DFT results

At the optB88-vdW level, Rh substituting for Ti in Ti3InN (Pm-3m) (1 in 24) (remark: doubtful) shows a total spin moment ms of the cell of 0.067 μ_B and a maximum local spin moment of 0.013 μ_B.

According to TASK, a neutral Ca-on-W antisite in Sr2CaWN4 (Pmn21) (32-atom cell) has a total spin moment ms of the cell of 4 μ_B.

At the r²SCAN+rVV10 level, a nickel-on-copper substitution (NiCu) in chalcopyrite-type CuPN2 (sublattice concentration 1/16) shows a total spin moment ms of the cell of 1 μ_B and a maximum local spin moment of 0.882 μ_B.

According to DFT-r2SCAN, a beryllium-on-nitrogen substitution (BeN) in pyrite-type SiN2 (sublattice concentration 1/32) has a total spin moment ms of the cell of 1 μ_B and a maximum local spin moment of 0.084 μ_B.

At the DFT-PBEsol level, a neutral K vacancy in KTaO3 (C2/m) (30-atom cell) shows a total spin moment ms of the cell of 1 μ_B and a maximum local spin moment of 0.146 μ_B.

At the SCAN+rVV10 level, a neutral indium vacancy (VIn) (site 5 of 5) in monoclinic In5P2As3 (Cm) (periodic cell with 30 atoms) (remark: doubtful: the moment doesn't fit the electron count, so bands are partly filled on this k-mesh) shows a total spin moment ms of the cell of 0.750 μ_B and a maximum local spin moment of 0.298 μ_B.

At the HLE16 level, a tin-on-aluminum substitution (SnAl) (site 2 of 2) in monoclinic KAlS2 (C2) (sublattice concentration 1/8) shows a total spin moment ms of the cell of 1.013 μ_B and a maximum local spin moment of 0.272 μ_B.

At the DFT (LDA) level, a fluorine-on-silicon substitution (FSi) (site 2 of 3) in orthorhombic BaSi2 (sublattice concentration 1/16) shows a total spin moment ms of the cell of 0.959 μ_B and a maximum local spin moment of 0.098 μ_B.

According to DFT-PBEsol, an indium-on-platinum substitution (InPt) in tetragonal K3PtH5 (P4/mbm) (sublattice concentration 1/4) has a total spin moment ms of the cell of 0.996 μ_B and a maximum local spin moment of 0.011 μ_B.

According to DFT-r2SCAN, Se substituting for Br (site 1 of 2) in Tl2ReBr6 (C2/m) (1 in 24) (remark: not the ground state) has a total spin moment ms of the cell of 11 μ_B and a maximum local spin moment of 2.127 μ_B.

At the DFT (LDA) level, an arsenic-on-sulfur substitution (AsS) in orthorhombic Rb2NiS2 (Immm) (doped with 25% arsenic) shows a total spin moment ms of the cell of 1 μ_B and a maximum local spin moment of 0.331 μ_B.

According to TM, a nitrogen-on-oxygen substitution (NO) (next to 2 Cu) in orthorhombic YCuO3 (Pbcm) (sublattice concentration 1/24) has a total spin moment ms of the cell of 1.003 μ_B and a maximum local spin moment of 0.524 μ_B.

According to PBEsol+SOC, a rhenium-on-copper substitution (ReCu) in wurtzite-stannite MgCu2SiS4 (sublattice concentration 1/8) has a total spin moment ms of the cell of 1.963 μ_B and a largest magnitude of the atomic orbital moment μL of 0.225 μ_B.

According to DFT-PBEsol, a neutral hydrogen vacancy (VH) in tetragonal Cs2PdH2 (I4/mmm) (periodic cell with 25 atoms) has a total spin moment ms of the cell of 1 μ_B and a maximum local spin moment of 0.048 μ_B.

At the mBEEF level, a selenium-on-gallium substitution (SeGa) in 2H-GaP (doped with 6.25% selenium) shows a total spin moment ms of the cell of 1 μ_B and a maximum local spin moment of 0.258 μ_B.

At the r²SCAN+D3(BJ) level, a neutral Cd vacancy (site 1 of 2) in CdO (P63mc) (32-atom cell) (remark: doubtful: the moment doesn't fit the electron count, so bands are partly filled on this k-mesh) shows a total spin moment ms of the cell of 1.749 μ_B and a maximum local spin moment of 0.467 μ_B.